DFT results

[hybrid DFT (HSE06)] 4H-SiC, Cl(i) migration, path: the lowest for long-range travel within one plane, charge -1 (remark: a rival form or path lies close; not checked against measurements): lowest eigenvalue of the saddle-point elastic dipole tensor relative to the orientation-averaged ground state (positive for lattice expansion) = -2.8 eV, intermediate principal component of the activation elastic dipole, saddle point minus orientation-averaged ground state (positive if it expands the crystal) = -2.6 eV, largest principal value of the saddle-point elastic dipole tensor relative to the orientationally averaged ground-state dipole tensor (positive for lattice expansion) = 10.7 eV
[hybrid DFT (HSE06)] monoclinic Ga2O3, Ca(i) migration, path: the lowest for long-range travel along one line, charge +2 (remark: a rival form or path lies close; not checked against measurements): lowest eigenvalue of the saddle-point elastic dipole tensor relative to the orientation-averaged ground state (positive for lattice expansion) = -9.2 eV, intermediate principal component of the activation elastic dipole, saddle point minus orientation-averaged ground state (positive if it expands the crystal) = 3.2 eV, largest principal value of the saddle-point elastic dipole tensor relative to the orientationally averaged ground-state dipole tensor (positive for lattice expansion) = 14.9 eV
[DFT (PBEsol)] cubic BN, W(i) migration, path: the lowest for long-range travel, charge +2 (remark: a rival form or path lies close; not checked against measurements): lowest eigenvalue of the saddle-point elastic dipole tensor relative to the orientation-averaged ground state (positive for lattice expansion) = -10.3 eV, intermediate principal component of the activation elastic dipole, saddle point minus orientation-averaged ground state (positive if it expands the crystal) = -7.1 eV, largest principal value of the saddle-point elastic dipole tensor relative to the orientationally averaged ground-state dipole tensor (positive for lattice expansion) = 3.7 eV
[RPBE] NiSi2 in Fm-3m, F(i) migration, path: the lowest for long-range travel (remark: not checked against measurements): lowest eigenvalue of the saddle-point elastic dipole tensor relative to the orientation-averaged ground state (positive for lattice expansion) = -1.5 eV, intermediate principal component of the activation elastic dipole, saddle point minus orientation-averaged ground state (positive if it expands the crystal) = 8.6 eV, largest principal value of the saddle-point elastic dipole tensor relative to the orientationally averaged ground-state dipole tensor (positive for lattice expansion) = 13.4 eV
[DFT (PBEsol)] 2H-AlN, He(i) migration, path: the lowest for long-range travel along one line, charge 0 (remark: not checked against measurements): lowest eigenvalue of the saddle-point elastic dipole tensor relative to the orientation-averaged ground state (positive for lattice expansion) = -2.5 eV, intermediate principal component of the activation elastic dipole, saddle point minus orientation-averaged ground state (positive if it expands the crystal) = 5.5 eV, largest principal value of the saddle-point elastic dipole tensor relative to the orientationally averaged ground-state dipole tensor (positive for lattice expansion) = 5.5 eV
[hybrid DFT (HSE06)] diamond cubic Si, Co(i) migration, path: the lowest for long-range travel, charge 0 (remark: a rival form or path lies close; the same calculation in r2SCAN missed its lab check): lowest eigenvalue of the saddle-point elastic dipole tensor relative to the orientation-averaged ground state (positive for lattice expansion) = 1.4 eV, intermediate principal component of the activation elastic dipole, saddle point minus orientation-averaged ground state (positive if it expands the crystal) = 2.3 eV, largest principal value of the saddle-point elastic dipole tensor relative to the orientationally averaged ground-state dipole tensor (positive for lattice expansion) = 3.9 eV
[DFT (PBEsol)] c-In2O3, Zn(i) migration, path: the lowest for long-range travel, charge +2 (remark: not checked against measurements): lowest eigenvalue of the saddle-point elastic dipole tensor relative to the orientation-averaged ground state (positive for lattice expansion) = -1.0 eV, intermediate principal component of the activation elastic dipole, saddle point minus orientation-averaged ground state (positive if it expands the crystal) = 8.2 eV, largest principal value of the saddle-point elastic dipole tensor relative to the orientationally averaged ground-state dipole tensor (positive for lattice expansion) = 9.7 eV
[DFT (PBEsol)] zinc-blende InP, O(i) migration, path: the lowest for long-range travel, charge 0 (remark: the same calculation in r2SCAN missed its lab check): lowest eigenvalue of the saddle-point elastic dipole tensor relative to the orientation-averaged ground state (positive for lattice expansion) = -2.7 eV, intermediate principal component of the activation elastic dipole, saddle point minus orientation-averaged ground state (positive if it expands the crystal) = -2.1 eV, largest principal value of the saddle-point elastic dipole tensor relative to the orientationally averaged ground-state dipole tensor (positive for lattice expansion) = 0.7 eV
[DFT (r2SCAN)] polar orthorhombic HfO2 in Pca21, Ti(i) migration, path: the lowest for long-range travel along one line, charge +4 (remark: not checked against measurements): lowest eigenvalue of the saddle-point elastic dipole tensor relative to the orientation-averaged ground state (positive for lattice expansion) = -17.6 eV, intermediate principal component of the activation elastic dipole, saddle point minus orientation-averaged ground state (positive if it expands the crystal) = -8.8 eV, largest principal value of the saddle-point elastic dipole tensor relative to the orientationally averaged ground-state dipole tensor (positive for lattice expansion) = 11.6 eV
[DFT (PBEsol)] anatase TiO2 in I41/amd, Li(i) migration, path: the lowest for long-range travel, charge +1 (remark: not checked against measurements): lowest eigenvalue of the saddle-point elastic dipole tensor relative to the orientation-averaged ground state (positive for lattice expansion) = -4.5 eV, intermediate principal component of the activation elastic dipole, saddle point minus orientation-averaged ground state (positive if it expands the crystal) = 1.4 eV, largest principal value of the saddle-point elastic dipole tensor relative to the orientationally averaged ground-state dipole tensor (positive for lattice expansion) = 3.8 eV
[DFT (r2SCAN)] fluorite-type CoSi2 in Fm-3m, migration of the In(Co)–Vac(Co) pair, path: the lowest for long-range travel (remark: not checked against measurements): lowest eigenvalue of the saddle-point elastic dipole tensor relative to the orientation-averaged ground state (positive for lattice expansion) = 2.4 eV, intermediate principal component of the activation elastic dipole, saddle point minus orientation-averaged ground state (positive if it expands the crystal) = 6.4 eV, largest principal value of the saddle-point elastic dipole tensor relative to the orientationally averaged ground-state dipole tensor (positive for lattice expansion) = 11.7 eV
[DFT (PBEsol)] α-Al2O3, migration of the N(O)–Vac(O) pair, path: the lowest for long-range travel, charge +1 (remark: a rival form or path lies close; not checked against measurements): lowest eigenvalue of the saddle-point elastic dipole tensor relative to the orientation-averaged ground state (positive for lattice expansion) = 0.8 eV, intermediate principal component of the activation elastic dipole, saddle point minus orientation-averaged ground state (positive if it expands the crystal) = 10.3 eV, largest principal value of the saddle-point elastic dipole tensor relative to the orientationally averaged ground-state dipole tensor (positive for lattice expansion) = 16.8 eV
[hybrid DFT (HSE06)] β-Si3N4, migration of the S(N)–Vac(N) pair, path: the lowest for long-range travel, charge +2 (remark: a rival form or path lies close; not checked against measurements): lowest eigenvalue of the saddle-point elastic dipole tensor relative to the orientation-averaged ground state (positive for lattice expansion) = -14.0 eV, intermediate principal component of the activation elastic dipole, saddle point minus orientation-averaged ground state (positive if it expands the crystal) = -6.7 eV, largest principal value of the saddle-point elastic dipole tensor relative to the orientationally averaged ground-state dipole tensor (positive for lattice expansion) = 29.8 eV
[DFT (PBEsol)] zinc-blende Si0.5Ge0.5 in F-43m, Zn(i) migration, an ordered alloy, path: the lowest for long-range travel, charge +2 (remark: a rival form or path lies close; not checked against measurements): lowest eigenvalue of the saddle-point elastic dipole tensor relative to the orientation-averaged ground state (positive for lattice expansion) = 0.6 eV, intermediate principal component of the activation elastic dipole, saddle point minus orientation-averaged ground state (positive if it expands the crystal) = 2.4 eV, largest principal value of the saddle-point elastic dipole tensor relative to the orientationally averaged ground-state dipole tensor (positive for lattice expansion) = 2.4 eV
[hybrid DFT (HSE06)] ordered Hf0.5Zr0.5O2 in Pc, K(i) migration, an ordered alloy, path: the lowest for long-range travel along one line, charge +1 (remark: a rival form or path lies close; not checked against measurements): lowest eigenvalue of the saddle-point elastic dipole tensor relative to the orientation-averaged ground state (positive for lattice expansion) = -17.2 eV, intermediate principal component of the activation elastic dipole, saddle point minus orientation-averaged ground state (positive if it expands the crystal) = 7.7 eV, largest principal value of the saddle-point elastic dipole tensor relative to the orientationally averaged ground-state dipole tensor (positive for lattice expansion) = 17.0 eV
[DFT (r2SCAN)] CuAu-type In0.5Ga0.5As, Mn(i) migration, an ordered alloy, path: the lowest for long-range travel within one plane, charge +2 (remark: not checked against measurements): lowest eigenvalue of the saddle-point elastic dipole tensor relative to the orientation-averaged ground state (positive for lattice expansion) = 0.4 eV, intermediate principal component of the activation elastic dipole, saddle point minus orientation-averaged ground state (positive if it expands the crystal) = 0.8 eV, largest principal value of the saddle-point elastic dipole tensor relative to the orientationally averaged ground-state dipole tensor (positive for lattice expansion) = 2.6 eV
[DFT (r2SCAN)] cubic diamond (C), Ge(i) migration, path: the lowest for long-range travel, charge 0 (remark: a change of spin could lower the barrier; this method missed its lab check): lowest eigenvalue of the saddle-point elastic dipole tensor relative to the orientation-averaged ground state (positive for lattice expansion) = -40.8 eV, intermediate principal component of the activation elastic dipole, saddle point minus orientation-averaged ground state (positive if it expands the crystal) = 11.6 eV, largest principal value of the saddle-point elastic dipole tensor relative to the orientationally averaged ground-state dipole tensor (positive for lattice expansion) = 39.2 eV
[RPBE] hcp Ru in P63/mmc, migration of the Ga(Ru)–Vac(Ru) pair, path: the lowest for long-range travel (remark: a rival form or path lies close; the same calculation in PBEsol missed its lab check): lowest eigenvalue of the saddle-point elastic dipole tensor relative to the orientation-averaged ground state (positive for lattice expansion) = -1.1 eV, intermediate principal component of the activation elastic dipole, saddle point minus orientation-averaged ground state (positive if it expands the crystal) = 3.6 eV, largest principal value of the saddle-point elastic dipole tensor relative to the orientationally averaged ground-state dipole tensor (positive for lattice expansion) = 9.7 eV
[DFT (PBEsol)] wurtzite GaN in P63mc, Zr(i) migration, path: the lowest for long-range travel within one plane, charge +2 (remark: a rival form or path lies close; not checked against measurements): lowest eigenvalue of the saddle-point elastic dipole tensor relative to the orientation-averaged ground state (positive for lattice expansion) = -5.6 eV, intermediate principal component of the activation elastic dipole, saddle point minus orientation-averaged ground state (positive if it expands the crystal) = 0.5 eV, largest principal value of the saddle-point elastic dipole tensor relative to the orientationally averaged ground-state dipole tensor (positive for lattice expansion) = 4.8 eV
[DFT (PBEsol)] face-centered cubic Au, migration of the Al(Au)–Vac(Au) pair, path: the lowest for long-range travel (remark: a rival form or path lies close; this method missed its lab check): lowest eigenvalue of the saddle-point elastic dipole tensor relative to the orientation-averaged ground state (positive for lattice expansion) = 1.1 eV, intermediate principal component of the activation elastic dipole, saddle point minus orientation-averaged ground state (positive if it expands the crystal) = 3.1 eV, largest principal value of the saddle-point elastic dipole tensor relative to the orientationally averaged ground-state dipole tensor (positive for lattice expansion) = 5.4 eV
[hybrid DFT (HSE06)] m-ZrO2, Cu(i) migration, path: the lowest for long-range travel, charge +2 (remark: a rival form or path lies close; the supercell may bias an open shell's anisotropy; not checked against measurements): lowest eigenvalue of the saddle-point elastic dipole tensor relative to the orientation-averaged ground state (positive for lattice expansion) = -3.3 eV, intermediate principal component of the activation elastic dipole, saddle point minus orientation-averaged ground state (positive if it expands the crystal) = 15.1 eV, largest principal value of the saddle-point elastic dipole tensor relative to the orientationally averaged ground-state dipole tensor (positive for lattice expansion) = 22.9 eV
[hybrid DFT (HSE06)] zinc-blende GaAs, migration of the B(Ga)–Vac(Ga) pair, path: the lowest for long-range travel, charge -3 (remark: the same calculation in r2SCAN missed its lab check): lowest eigenvalue of the saddle-point elastic dipole tensor relative to the orientation-averaged ground state (positive for lattice expansion) = 2.2 eV, intermediate principal component of the activation elastic dipole, saddle point minus orientation-averaged ground state (positive if it expands the crystal) = 4.1 eV, largest principal value of the saddle-point elastic dipole tensor relative to the orientationally averaged ground-state dipole tensor (positive for lattice expansion) = 11.1 eV
[DFT (r2SCAN)] rutile SnO2 in P42/mnm, Li migration by the interstitial mechanism, path: the lowest for long-range travel along one line, charge +1 (remark: not checked against measurements): lowest eigenvalue of the saddle-point elastic dipole tensor relative to the orientation-averaged ground state (positive for lattice expansion) = -2.4 eV, intermediate principal component of the activation elastic dipole, saddle point minus orientation-averaged ground state (positive if it expands the crystal) = -2.0 eV, largest principal value of the saddle-point elastic dipole tensor relative to the orientationally averaged ground-state dipole tensor (positive for lattice expansion) = 1.3 eV
[RPBE] Rh in Fm-3m, Ti migration by the vacancy mechanism, path: the lowest for long-range travel, on Rh's site, paired with a vacancy of Rh (remark: a rival form or path lies close; the same calculation in PBEsol missed its lab check): lowest eigenvalue of the saddle-point elastic dipole tensor relative to the orientation-averaged ground state (positive for lattice expansion) = 0.4 eV, intermediate principal component of the activation elastic dipole, saddle point minus orientation-averaged ground state (positive if it expands the crystal) = 1.2 eV, largest principal value of the saddle-point elastic dipole tensor relative to the orientationally averaged ground-state dipole tensor (positive for lattice expansion) = 11.0 eV
[DFT (PBEsol)] WC-type TaN, B(i) migration, path: the lowest for long-range travel within one plane (remark: a rival form or path lies close; not checked against measurements): lowest eigenvalue of the saddle-point elastic dipole tensor relative to the orientation-averaged ground state (positive for lattice expansion) = -20.6 eV, intermediate principal component of the activation elastic dipole, saddle point minus orientation-averaged ground state (positive if it expands the crystal) = -3.1 eV, largest principal value of the saddle-point elastic dipole tensor relative to the orientationally averaged ground-state dipole tensor (positive for lattice expansion) = 7.7 eV
[DFT (r2SCAN)] wurtzite ZnO in P63mc, migration of the Li(Zn)–Vac(Zn) pair, path: the lowest for long-range travel within one plane, charge -3 (remark: the pair may not be bound; a rival form or path lies close; a loosely converged saddle; not checked against measurements): lowest eigenvalue of the saddle-point elastic dipole tensor relative to the orientation-averaged ground state (positive for lattice expansion) = -8.6 eV, intermediate principal component of the activation elastic dipole, saddle point minus orientation-averaged ground state (positive if it expands the crystal) = -3.3 eV, largest principal value of the saddle-point elastic dipole tensor relative to the orientationally averaged ground-state dipole tensor (positive for lattice expansion) = -0.3 eV
[DFT (PBEsol)] fcc Cu, vacancy-mediated vanadium diffusion on the Cu sublattice, path: the lowest for long-range travel (remark: this method missed its lab check): lowest eigenvalue of the saddle-point elastic dipole tensor relative to the orientation-averaged ground state (positive for lattice expansion) = -1.2 eV, intermediate principal component of the activation elastic dipole, saddle point minus orientation-averaged ground state (positive if it expands the crystal) = 0.1 eV, largest principal value of the saddle-point elastic dipole tensor relative to the orientationally averaged ground-state dipole tensor (positive for lattice expansion) = 6.0 eV
[DFT (r2SCAN)] quartz-type GeO2, C(i) migration, path: the lowest for long-range travel along one line, charge 0 (remark: a rival form or path lies close; not checked against measurements): lowest eigenvalue of the saddle-point elastic dipole tensor relative to the orientation-averaged ground state (positive for lattice expansion) = -12.9 eV, intermediate principal component of the activation elastic dipole, saddle point minus orientation-averaged ground state (positive if it expands the crystal) = 4.7 eV, largest principal value of the saddle-point elastic dipole tensor relative to the orientationally averaged ground-state dipole tensor (positive for lattice expansion) = 6.7 eV
[DFT (r2SCAN)] Ag in Fm-3m, migration of the Zr(Ag)–Vac(Ag) pair, path: the lowest for long-range travel (remark: a rival form or path lies close; the same calculation in PBEsol missed its lab check): lowest eigenvalue of the saddle-point elastic dipole tensor relative to the orientation-averaged ground state (positive for lattice expansion) = -3.6 eV, intermediate principal component of the activation elastic dipole, saddle point minus orientation-averaged ground state (positive if it expands the crystal) = 0.4 eV, largest principal value of the saddle-point elastic dipole tensor relative to the orientationally averaged ground-state dipole tensor (positive for lattice expansion) = 4.2 eV
[hybrid DFT (HSE06)] MgO in Fm-3m, Ge(i) migration, path: the lowest for long-range travel within one plane, charge 0 (remark: not checked against measurements): lowest eigenvalue of the saddle-point elastic dipole tensor relative to the orientation-averaged ground state (positive for lattice expansion) = -14.4 eV, intermediate principal component of the activation elastic dipole, saddle point minus orientation-averaged ground state (positive if it expands the crystal) = 3.1 eV, largest principal value of the saddle-point elastic dipole tensor relative to the orientationally averaged ground-state dipole tensor (positive for lattice expansion) = 16.0 eV
[DFT (PBEsol)] rock-salt ZrN, B(i) migration, path: the lowest for long-range travel (remark: a rival form or path lies close; not checked against measurements): lowest eigenvalue of the saddle-point elastic dipole tensor relative to the orientation-averaged ground state (positive for lattice expansion) = -11.6 eV, intermediate principal component of the activation elastic dipole, saddle point minus orientation-averaged ground state (positive if it expands the crystal) = -2.3 eV, largest principal value of the saddle-point elastic dipole tensor relative to the orientationally averaged ground-state dipole tensor (positive for lattice expansion) = 11.2 eV
[DFT (PBEsol)] hafnon (HfSiO4), In(i) migration, path: the lowest for long-range travel along one line, charge +3 (remark: a rival form or path lies close; not checked against measurements): lowest eigenvalue of the saddle-point elastic dipole tensor relative to the orientation-averaged ground state (positive for lattice expansion) = -18.9 eV, intermediate principal component of the activation elastic dipole, saddle point minus orientation-averaged ground state (positive if it expands the crystal) = 4.7 eV, largest principal value of the saddle-point elastic dipole tensor relative to the orientationally averaged ground-state dipole tensor (positive for lattice expansion) = 6.1 eV